DFT results

| Crystal | Space group | Method | Remark | ω_max(Γ) [cm⁻¹] |
|---|---|---|---|---|
| PtB | I4/mmm | SevenNet-l3i5 (machine-learned potential) | without LO-TO splitting | 956 |